Compound  Symmetry  Case  Functional  Remark  Result
amorphous phase of LaAlO₃  -  reaction La-O + HF → La-F + H-O of one molecule with one La-O bond, at one 2.5 Å bond picked as typical, with the attacked La bonded to 6 O, and the leaving O to 1 Al and 3 La at angles of 94°, 98° and 141° to the bond, before the molecule comes  r2SCAN+rVV10  a learned potential made the glass  partial charge of the attacked lanthanum from Bader analysis 2.17 e; Bader charge on the leaving O atom -1.52 e
AlH3(N(CH3)3) adsorbed on Ru(0001) precovered with 13.8 Al per nm²  -  in-plane cell area 1.02 nm²  RPBE//rev-vdW-DF2  the same calculation in rev-vdW-DF2 missed its lab check on clean surfaces; an adsorbed state may be short-lived; it may split as it lands  E_ads − E_ads(clean surface), positive if weaker 2.93 eV
aqueous scission of the titanium–oxygen bond in Ti(OH)₃-OTi(OH)₃ (a molecular model for TiO₂) by HF in the presence of H₃O⁺  -  3 additional explicit water molecules, 1 M preassociated etchant, incoming ligand binds to the metal first  ωB97M-V/SMD//B3LYP-D4  this method missed its lab check; includes the metal's uptake of water; the metal may hold too few waters; forms with a further bridge, which can be much lower, were left out  electronic energy of the pre-reaction complex with respect to the separated reactants -120.1 kJ mol⁻¹; ΔEel(separated reactants → TS1, Ti–F formation + H transfer) -108.3 kJ mol⁻¹; electronic energy ΔE of intermediate 1 (bond unbroken, new ligand other than H₂O on the metal centre) with respect to the free reactants -159.6 kJ mol⁻¹; electronic energy of TS2 (H transfer) relative to the separated reactants -113.2 kJ mol⁻¹; electronic energy of the second intermediate (bond intact, new non-water ligand on the metal) relative to separated reactants -128.6 kJ mol⁻¹; E_elec(TS3, Ti–O cleavage) − ΣE_elec(isolated reactants) -101.1 kJ mol⁻¹
Si  -  defect pair of the Cr interstitial and substitutional C, charge 0, spin 2, about Cs symmetry, nucleus: Si with 3 Si at 2.31 to 2.36 Å and 1 Cr at 2.39 Å, 2.39 Å from the atom with the most spin  r2SCAN on HSE06 geometries  -  integrated spin magnetization in the atom's Voronoi volume -0.084 electrons
C at the Mo/SiO₂ coincidence phase boundary, (110) plane of Mo against the O-terminated (0001) plane of α-quartz SiO₂  -  one solute per 1.19 nm² of interface, lattice-matched at 17:6 surface cells with a 4.7° twist, mismatch strain of -0.9% and -4.3% taken up by SiO₂  DFT (r2SCAN)  this method missed its lab check; an idealized interface, with no sites tried inside the SiO2; the partner has distorted; the conductor would break within itself first; the fracture surfaces are metastable; the bare oxygen-rich face may have a lower form  Rice-Wang change in work of separation per solute atom, solute on the Mo fracture surface (negative if embrittling) -0.47 eV; ΔW_sep (solute on the Mo fracture surface) -0.06 J m⁻²
the reaction Ta(NH3)Cl* → Ta(NH3)* + Cl* on N-terminated ε-TaN(10-11)  -  -  optB88-vdW//rev-vdW-DF2  this method puts whole depositions too far uphill  reaction energy at infinite separation of the adsorbed species 0.12 eV
GaN  -  substitutional Ge on the Ga site, 1E20 defects/cc, defect charge +1, free-carrier scattering off  PBEsol (partly with r2SCAN force constants) + T-matrix and Boltzmann transport  the same calculation in r2SCAN missed its lab check on dopants that give free carriers; the defect's scattering is probably a little low  300 K lattice thermal conductivity k⊥c 203 W/mK; phonon thermal conductivity parallel to the c-axis at T = 300 K 198 W/mK
Ti₂Ag  I4/mmm  r2SCAN-optimized geometry  LAK  -  ⟨vF⟩ 4.81 ×10⁵ m/s